DFT results

Mg4ZrN4 [P-43m], +1% biaxial strain in the (001) plane / DFT-PBE / lowest Γ-point phonon frequency excluding acoustic modes (imaginary reported as negative) 197.0 cm^-1 / average ε∞ 5.880
Al2B3N4P [R3m] / PBE+D3(BJ) / mean density of states in a window of roughly ±0.2 eV centred on EF 0.063 states/eV per atom
TaW7 [C2/m], -0.75% (001) biaxial strain / DFT-PBEsol / unit cell dimension a 10.43 angstrom / cell length b 8.889 angstrom / length of lattice vector c 2.762 angstrom / mass per unit volume 19.33 g cm⁻³ / average nearest-neighbor distance ⟨dNN⟩ 2.707 angstrom / smallest first-neighbour distance of tungsten 2.700 angstrom
Ga3P2As [P3m1] / PBE+D3(BJ) / reciprocal of the direction-averaged inverse hole effective mass 0.175 m0
Fe3Co3Pt2 [Pmmm], +2.25% axial strain in the [100] direction / DFT (LDA) / mean density of states in a window of roughly ±0.2 eV centred on EF 1.246 states/eV per atom / spin polarisation near the Fermi level -24.64 % / max. atomic spin moment ms 2.541 μ_B
CdHgSeTe [R3m], +3% biaxial strain in the (0001) plane, other dimensions held / Stillinger-Weber (force field) / energy relative to the unstrained structure 18.10 meV/atom / mean in-plane stress σ∥ (positive = tensile) 2.993 GPa
PtNiCu [P3m1] / DFT-PBE / calculated bandgap energy 0.00 eV
Ca2AlTaO6 [P4/mmm] / DFT-PBE (remark: doubtful) / conduction-band effective mass 0.41 m0
Cr2W3N5 [P-6m2] / DFT-PBE (remark: doubtful) / magnetization M 0.13 μ_B/atom
cubic perovskite cesium copper trichloride / DFT-PBE / formation energy -1.13 eV per atom
CoPtSi2 [Pmc21], under +3.38% shear between [100] and [010] / DFT-PBEsol / average nearest-neighbor distance ⟨dNN⟩ 2.286 angstrom / smallest first-neighbour distance of cobalt 2.249 angstrom / longest Co–neighbour distance in the first coordination sphere 2.887 angstrom
AgAu2In3 [P3m1] / PET-OMat-S (machine-learned potential) (remark: doubtful: it relaxed to a cell whose proportions differ from the given one's by over 8%) / mean atomic volume 22.7 Å^3/atom